First-principles data

Task: estimate the HSE06 result for Ga_As near the Al2O3/As-terminated GaAs(001) interface (9.4 Å into the GaAs from interface 2, the lower As-terminated (001) face of GaAs against Al2O3, at a site bonded to 4 Ga) (remark: one site in one model; not converged with the cell's size; this method missed its lab check).
Answer: effective U for charge state +1 0.22 eV, effective U for charge state 0 0.43 eV and effective U for charge state -1 0.32 eV

Q: What does optB86b-vdW give for CdI2-type PbCl2 antiparallel bilayer on the sliding pathway from AbC AcB to AbC BaC (anion positions in capital letters, lowest atomic plane first) (remark: the same calculation in r2SCAN+rVV10 missed its lab check)?
A: The width of a shear stacking boundary according to the Frenkel-Kontorova model is 1.88 nm.

Task: estimate the DD-RSH-CAM result for the phosphorus interstitial in MgZn7Se8 (space group No. 216) (chemically ordered alloy) (remark: a lower state may be missing; a further charge may be stable; this method missed its lab check).
Answer: minimum stable charge state -1 e

Task: estimate the r2SCAN result for Hf on Al's site next to interstitial H in theta-Al2O3 (space group C2/m) (charge -1, Cs symmetry, atom: the defect's H, with 2 Al, 1 Hf and 2 O as neighbours).
Answer: largest principal self-force constant with all other atoms frozen 10.7 eV/Å², on-site IFC (intermediate axis, other atoms fixed) 7.97 eV/Å², smallest eigenvalue of the on-site force-constant matrix with all other atoms held fixed 6.13 eV/Å² and harmonic zero-point energy difference (H minus D) 80 meV

Q: What does HSE06 give for an interstitial H atom near the interface of Al2SiO5 with GaN(0001) (amorphous Al2SiO5 side of interface 2, 2.8 Å in, GaN N face (000-1), bonds to 1 O when q = +1, to 1 Al when q = -1) (remark: one site in one model; this method missed its lab check)?
A: The Fermi-contact term A_iso for H-1, atom of highest spin density, q = 0 is 1436.5 MHz.

Task: estimate the r2SCAN result for a Zn atom (bonded to 5 O; 2.53 Å from the defect) at interstitial H (charge -1; as a hydroxyl; nearest metals In at 2.3 Å, In at 2.5 Å, Zn at 2.5 Å, Zn at 2.6 Å and Zn at 2.7 Å) in amorphous phase of In-Ga-Zn-O with 2:1:3 cation stoichiometry (remark: such values missed their lab check; a learned potential made the glass; metals trap two of the electrons, and in HSE06 such forms are almost never as stable as charge +1).
Answer: ⁶⁷Zn quadrupolar coupling constant C_Q 12.5 MHz and ηQ 0.48

Q: What does r2SCAN give for an O atom (bonded to 1 In and 2 Ga; 3.57 Å from the defect) at interstitial H (charge +1; as a hydroxyl; nearest metals Ga at 2.4 Å, In at 2.7 Å, Ga at 3.0 Å, Zn at 3.1 Å and Ga at 3.4 Å) in amorphous phase of In-Ga-Zn-O with 1:4:1 cation stoichiometry (remark: not checked against measurements; a learned potential made the glass; without the cell's charged background, about 0.2 eV higher per unit of positive charge; with the core hole its sign may differ)?
A: The initial-state oxygen 1s core-electron binding energy minus its mean value in the film without defects is -0.24 eV and the defect-induced initial-state shift in the O 1s binding energy of the same atom is 0.05 eV.

Task: estimate the LAK on r2SCAN geometries result for an O atom (bonded to 2 In and 2 Ga; 3.73 Å from the defect) at an O vacancy holding one H (charge +1; as H on metal; the missing O was bonded to 2 In, 1 Ga and 1 Zn; nearest metals In at 2.0 Å, In at 2.1 Å, Ga at 2.7 Å, Zn at 2.9 Å and Zn at 3.0 Å) in amorphous phase of In-Ga-Zn-O with 3:2:1 cation stoichiometry (remark: such values missed their lab check; a learned potential made the glass).
Answer: ¹⁷O QCC (C_Q) 2.06 MHz